First-principles data

- TlCuF6 (R-3): r2SCAN+U density 6.16 g/cm³, energy above competing phases 11 meV/atom
- Fe2CoNi (Fm-3m): r²SCAN density 8.27 g/cm³, energy above competing phases 89 meV/atom, states at Fermi level 1.27 per eV per atom
- Pt3Si2 (P21/m): r²SCAN density 14.20 g/cm³, energy above competing phases 166 meV/atom, cohesive energy 5.83 eV/atom, states at Fermi level 0.23 per eV per atom
- CuBS2 (R3c): r²SCAN density 3.24 g/cm³, energy above competing phases 110 meV/atom, cohesive energy 4.33 eV/atom
- PtHg4 (Im-3m): r²SCAN density 13.38 g/cm³, energy above competing phases -88 meV/atom, cohesive energy 1.65 eV/atom, states at Fermi level 0.21 per eV per atom
- beta-indium sesquiselenide: r2SCAN+rVV10 density 5.63 g/cm³, energy above competing phases 35 meV/atom, cohesive energy 3.32 eV/atom; vs experiment: In2Se3 (hexagonal): density 5.8 g/cm³ (298 K); In2Se3 (phase not stated): cohesive energy 3.05 eV per atom (heats of formation)
- forsterite (dimagnesium silicate): r²SCAN density 3.25 g/cm³, energy above competing phases -27 meV/atom, cohesive energy 5.85 eV/atom; vs experiment: density 3.27 g/cm³ (forsterite, printed as specific gravity)
- SrHfV2O8 (P-1): r²SCAN density 5.69 g/cm³, energy above competing phases 35 meV/atom, cohesive energy 6.40 eV/atom
- LiSc3O3N (Pm-3m): r²SCAN density 4.04 g/cm³, energy above competing phases -10 meV/atom, cohesive energy 6.39 eV/atom, states at Fermi level 0.15 per eV per atom
- KGe2AsTe (P42): r²SCAN density 4.38 g/cm³, energy above competing phases 120 meV/atom, cohesive energy 3.11 eV/atom
- Li4Cu2Te2Se (P-3m1): r2SCAN+D4 density 4.65 g/cm³, energy above competing phases 78 meV/atom
- rocksalt lutetium monoselenide: r²SCAN density 9.57 g/cm³, energy above competing phases 48 meV/atom, cohesive energy 5.19 eV/atom, states at Fermi level 0.46 per eV per atom
- ordered KAl2Ge0.5Si0.5As (P3m1): r2SCAN+rVV10 density 3.03 g/cm³, energy above competing phases 6 meV/atom, cohesive energy 3.58 eV/atom
- Ba3Al2Sb4 (Fdd2): r²SCAN density 5.12 g/cm³, energy above competing phases 153 meV/atom, cohesive energy 3.41 eV/atom
- Zn2BeO3 (Cmc21): r²SCAN density 5.28 g/cm³, energy above competing phases 21 meV/atom, cohesive energy 4.61 eV/atom
- Ba2CuWO6 (I4/mmm): r2SCAN+U density 7.61 g/cm³, energy above competing phases 4 meV/atom
- Li2CuVS4 (P-42m): r²SCAN density 2.26 g/cm³, energy above competing phases -4 meV/atom, cohesive energy 4.03 eV/atom
- Ba2GdSbO6 (Fm-3m): r²SCAN density 7.04 g/cm³, energy above competing phases -99 meV/atom, cohesive energy 5.67 eV/atom; vs experiment: density 7.054 g/cm³
- CoAl(BO3)2 (R-3): r2SCAN+U density 4.28 g/cm³, energy above competing phases 30 meV/atom
- ScMnPt2 (P4/mmm): r²SCAN density 12.77 g/cm³, energy above competing phases -8 meV/atom, cohesive energy 5.70 eV/atom, states at Fermi level 0.30 per eV per atom
- Sc4SbS3 (P63/mmc): r²SCAN density 4.26 g/cm³, energy above competing phases 38 meV/atom, cohesive energy 5.28 eV/atom, states at Fermi level 0.55 per eV per atom
- CuBe4O4F (P3m1): r2SCAN+U density 3.88 g/cm³, energy above competing phases 45 meV/atom
- InGa2SnO6 (Pnnm): r²SCAN density 6.55 g/cm³, energy above competing phases 135 meV/atom, cohesive energy 4.63 eV/atom, states at Fermi level 0.08 per eV per atom
- YMnFeO5 (Pbam): r2SCAN+U density 5.25 g/cm³, energy above competing phases -16 meV/atom